DFT results

Within M08-HX, InScTe3 (Cmc21) (ε = -4.5% along [100], all other strain components zero) is found to have a calculated min. direct gap of 3.587 eV.
Within HSE06+D3, C2H6Cl2SSe (P21) is found to have a calculated min. direct gap of 4.015 eV.
Li2ThAs2 (P-3m1) was studied in HSE06, where its calculated min. direct gap equals 1.812 eV, its modulus of rigidity (Hill average) equals 38.80 GPa, its VRH Young's modulus equals 94.70 GPa, its C11 equals 120.3 GPa, its C12 equals 26.77 GPa and its C13 equals 30.43 GPa.
C12H7NO3 (P-1) (at 3 GPa) was studied in HISS, where its calculated min. direct gap equals 3.013 eV.
HfSSe3Sn (Pm) was studied in HSE12s, where its calculated min. direct gap equals 1.341 eV.
Within r2SCAN0, Ca3Al3Sn2NbO14 (P321) is found to have a calculated min. direct gap of 5.974 eV.
AsPPb2Rb2 (R3m) was studied in HSE06, where its calculated min. direct gap equals 0.911 eV and its mh* (harmonic average over directions) equals 0.412 m_e.
Zr2N2Te (Immm) was studied in SOGGA11, where its calculated min. direct gap equals 0.526 eV.
CaH2 (Fm-3m) was studied in HSE06, where its calculated min. direct gap equals 4.187 eV.
ScSe3Si (R-3) (ε_biax = +4.5% in the (0001) plane, all other strains zero) was studied in vdW-DF-cx, where its calculated min. direct gap equals 1.474 eV.
Within HSE06, Al5AsN3P (Imm2) is found to have a calculated min. direct gap of 0.989 eV.
Within PBEsol, Mg2PbSe2Te (Immm) is found to have a calculated min. direct gap of 1.224 eV.
Within PBE0, F2O6P2Si (P-3) ((0001) in-plane biaxial strain of +1.5%) is found to have a calculated min. direct gap of 9.406 eV.
Within HSE06, MgPb2S5Sn2 (R-3m) is found to have a calculated min. direct gap of 0.641 eV.
S4SnTe (P2/m) (+3% shear deformation between [100] and [010]) was studied in HSE06+D3, where its calculated min. direct gap equals 1.691 eV, its total energy per atom referenced to zero strain equals 0.351 meV/atom and its shear stress τ equals 0.151 GPa.
Within revPBE0, ordered In0.625Ga0.375As (Pm) is found to have a calculated min. direct gap of 1.040 eV.
Within HSE06, Mg3STe2 (Imm2) is found to have a calculated min. direct gap of 2.934 eV.
Li2NaTa3O9 (P-3m1) was studied in DD-PBE0, where its calculated min. direct gap equals 4.097 eV.
Within HSE06+D3(BJ), orthorhombic F6Mo (uniaxial strain ε = +1.5% along [001]) is found to have a calculated min. direct gap of 5.783 eV.
Li3PSe4 (Pmn21) was studied in HSE06, where its calculated min. direct gap equals 3.016 eV and its mh* (harmonic average over directions) equals 1.091 m_e.
Within MS-PBEl, AlF6Na3 (I4/mmm) (at 15 GPa) is found to have a calculated min. direct gap of 6.538 eV.
Within DD-RSH-CAM, C7H7NO2S4 (P21/c) is found to have a calculated min. direct gap of 3.448 eV.
C7H3ClN2O2 (P-1) (ε = +1.6% along [010], all other strain components zero) was studied in DD-RSH-CAM, where its calculated min. direct gap equals 5.896 eV.
Within TASK, K2ScInO4 (P-6m2) is found to have a calculated min. direct gap of 4.217 eV.
Lu3Cu3SeS5 (P31m) (+4.5% shear strain between [1-100] and [11-20]) was studied in DSH, where its calculated min. direct gap equals 3.358 eV.
ordered Mg0.5Zn0.5Se (I-42d) was studied in PBEsol0, where its calculated min. direct gap equals 3.623 eV.
Within HSE06@PBE, SSe2Te3Zn6 (Pm) ((001) in-plane biaxial strain of -3%) is found to have a calculated min. direct gap of 1.801 eV.
MoOBr4 (I4) was studied in optPBE-vdW, where its calculated min. direct gap equals 0.634 eV.
C10H4Cl5NO2S (P-1) (uniaxial strain ε = -3% along [001]) was studied in rev-vdW-DF2, where its calculated min. direct gap equals 2.020 eV.
Ca3V2O8 (C2/m) was studied in vdW-DF, where its calculated min. direct gap equals 3.630 eV. In experiments on Ca3V2O8 (R3c), the optical gap is 3.5 eV (fundamental absorption boundary, optical absorption).
chalcopyrite As2GeMg ((100) in-plane biaxial strain of -1.2%) was studied in PBE0-1/3, where its calculated min. direct gap equals 2.688 eV.
Within r2SCAN+rVV10+SOC, CCl3F3Ge (C2/m) is found to have a calculated min. direct gap of 5.193 eV.